Calculated properties

compound  symmetry  case  functional  remark  result
Co₃Zn intermetallic  P4/mmm  (110)-oriented surface, 5.3 Å film  LDA  -  calculated band gap 0.00 eV
ordered In₀.₅Ga₀.₅S  C2/c  -  HSE06  -  enthalpy of formation -0.62 eV per atom
V4Mo  R-3m  -  PBEsol  -  density of states within about 0.2 eV of the Fermi energy 1.356 states/eV per atom
Ti₃NiAg₂Al₁₅ intermetallic  Cm  -  HSEsol  -  cell volume per atom 15.8 A^3/atom
LaCo₄Al intermetallic  P-6m2  -  HSE06  doubtful: the cell isn't fully relaxed  density of states within about 0.4 eV of the Fermi energy 0.509 states/eV per atom; spin polarisation in the vicinity of the Fermi level -28.79 %; highest spin magnetic moment among all atomic sites 2.195 μ_B
Nb₃Al₂ intermetallic  P4/mbm  -  HSE06  -  density of states within about 0.2 eV of the Fermi energy 0.295 states/eV per atom
CaCu₈Zn₄ intermetallic  C2/m  In replacing Zn (In_Zn), 1 in 8  r²SCAN  -  cell parameter a 9.928 angstrom; unit-cell edge length b 8.572 angstrom; length of lattice vector c 4.960 angstrom; average distance from the dopant site to its 10 nearest neighbors 2.644 angstrom; relative change in volume per atom 2.872 %
Pd5Te2  C2/m  (001) surface, 11.8 Å film  PBEsol  doubtful: a label or description may not fit the structure that was computed  density of states within about 0.2 eV of the Fermi energy 0.640 states/eV per atom
BiSbSeTe₂  R-3m  2D form, 2 layers  PBEsol+D3  -  electron affinity (EA) 4.72 eV
Ag₂CuSbTe₄  I-42m  -  optPBE-vdW  doubtful: it includes the strain energy of another functional's geometry  enthalpy of formation 0.00 eV per atom
Al₂GeSe  I-42d  -  LDA  -  hole effective mass mh* harmonically averaged over directions 0.529 m0
Ba₂LaRuS₂O₄  I4/mmm  -  HISS  not the ground state  calculated band gap 2.34 eV
stannite-type Cu2HgSnTe4  -  substitutional B on the Cu site, 1 of 8 replaced  LDA  doubtful: it includes the strain energy of another functional's geometry  substitution energy 2.74 eV
niobium vanadium nitride NbV₃N₅  Cm  -  r²SCAN  -  ρ 5.910 g/cm^3; average nearest-neighbor distance ⟨dNN⟩ 1.929 angstrom; cell parameter a 9.266 angstrom; unit-cell edge length b 4.047 angstrom; length of lattice vector c 6.598 angstrom; conventional-cell β 134.2 °
MgHgO2  R-3m  -  r²SCAN  -  cell volume per atom 13.3 A^3/atom
Ag₃Cu intermetallic  R-3m  (11-20)-oriented surface, 4.2 Å film  r²SCAN  -  average nearest-neighbor distance ⟨dNN⟩ 2.666 angstrom; geometric slab thickness excluding atomic radii 2.814 angstrom; smallest interatomic separation 2.307 angstrom